DFT results

Crystal & System & Theory & Result \\
\hline
first transition state in the aqueous oxidation of the Si-C bond of Si(OSiH3)2(OH)-CH3 (a cluster model of a low-k organosilicate) by H2O2 & 3 further explicit waters, etchant at 1 mol/L, multistep oxidation; at this point: Si-O forms and 2 H transfers & ωB97M-V/SMD//B3LYP-D4 & Wiberg bond order between the central Si and the leaving C 0.77; intrinsic atomic orbital partial charge on the central silicon atom 1.76 e; leaving-carbon IAO charge -0.92 e; Wiberg bond order of the Si–O bond being formed 0.41 \\
first transition state in the aqueous cleavage of the Si-C bond of SiF3-CH2F (a cluster model of a low-k film, as made or after a plasma) by acid hydrolysis with H3O⁺ & 3 further explicit waters, etchant at 1 mol/L, associative path; at this point: Si-O forms and H transfer & ωB97M-V/SMD//B3LYP-D4 & Wiberg bond order between the central Si and the leaving C 0.79; intrinsic atomic orbital partial charge on the central silicon atom 1.97 e; leaving-carbon IAO charge -0.38 e; Wiberg bond order of the Si–O bond being formed 0.15 \\
first transition state in the aqueous cleavage of the Si-C bond of SiF3-CH2Si(OH)3 (a cluster model of SiC or SiCO) by HF2⁻ & 3 further explicit waters, etchant at 1 mol/L, associative path; at this point: Si-F forms and H transfer & ωB97M-V/SMD//B3LYP-D4 & Wiberg bond order between the central Si and the leaving C 0.81; intrinsic atomic orbital partial charge on the central silicon atom 1.97 e; leaving-carbon IAO charge -1.20 e; Wiberg bond order of the Si–F bond being formed 0.19 \\
first intermediate in the aqueous cleavage of the Si-C bond of SiF3-C6H5 (a cluster model of a low-k film, as made or after a plasma) by F⁻ & 3 further explicit waters, etchant at 1 mol/L, associative path; at this point: adduct & ωB97M-V/SMD//B3LYP-D4 & Wiberg bond order between the central Si and the leaving C 0.73; intrinsic atomic orbital partial charge on the central silicon atom 1.95 e; leaving-carbon IAO charge -0.45 e \\
fourth intermediate in the aqueous cleavage of the Si-C bond of SiF3-CH2SiH3 (a cluster model of SiC or SiCO) by NH2O⁻ & 3 further explicit waters, etchant at 1 mol/L, associative path; at this point: adduct & ωB97M-V/SMD//B3LYP-D4 & Wiberg bond order between the central Si and the leaving C 0.68; intrinsic atomic orbital partial charge on the central silicon atom 1.82 e; leaving-carbon IAO charge -1.09 e \\
intermediate in the aqueous oxidation of the Si-C bond of Si(OSiH3)(OH)2-CH3 (a cluster model of a low-k organosilicate) by H2O2 with F⁻ & 3 further explicit waters, etchant at 1 mol/L, its parts already together, multistep oxidation; at this point: adduct & ωB97M-V/SMD//B3LYP-D4 & Wiberg bond order between the central Si and the leaving C 0.76; intrinsic atomic orbital partial charge on the central silicon atom 1.76 e; leaving-carbon IAO charge -0.91 e \\
the intermediate in the aqueous cleavage of the Si-C bond of SiF3-CH2CH2SiH3 (a cluster model of SiC or SiCO) by HF & 3 further explicit waters, etchant at 1 mol/L, associative path; at this point: adduct & ωB97M-V/SMD//B3LYP-D4 & Wiberg bond order between the central Si and the leaving C 0.75; intrinsic atomic orbital partial charge on the central silicon atom 1.96 e; leaving-carbon IAO charge -0.74 e \\
first transition state in the aqueous oxidation of the Si-C bond of SiF3-CH2SiH3 (a cluster model of SiC or SiCO) by H2SO5 & 3 further explicit waters, etchant at 1 mol/L, its parts already together, multistep oxidation; at this point: Si-O forms and H transfer & ωB97M-V/SMD//B3LYP-D4 & Wiberg bond order between the central Si and the leaving C 0.79; intrinsic atomic orbital partial charge on the central silicon atom 1.93 e; leaving-carbon IAO charge -1.13 e; Wiberg bond order of the Si–O bond being formed 0.36 \\
transition state in the aqueous cleavage of the Si-C bond of Si(OH)3-CH3 (a cluster model of a low-k organosilicate) by water & 2 further explicit waters, in pure water, direct path with no adduct; at this point: Si-O forms, Si-C breaks and 3 H transfers & ωB97M-V/SMD//B3LYP-D4 & Wiberg bond order between the central Si and the leaving C 0.44; intrinsic atomic orbital partial charge on the central silicon atom 1.83 e; leaving-carbon IAO charge -0.91 e; Wiberg bond order of the Si–O bond being formed 0.56 \\
the first transition state in the aqueous cleavage of the Si-C bond of Si(OH)F2-CH2SiH3 (a cluster model of SiC or SiCO) by OH⁻ with N(CH3)4⁺ & 3 further explicit waters, etchant at 1 mol/L, its parts already together, associative path; at this point: Si-O forms and 2 H transfers & ωB97M-V/SMD//B3LYP-D4 & Wiberg bond order between the central Si and the leaving C 0.78; intrinsic atomic orbital partial charge on the central silicon atom 1.87 e; leaving-carbon IAO charge -1.12 e; Wiberg bond order of the Si–O bond being formed 0.24 \\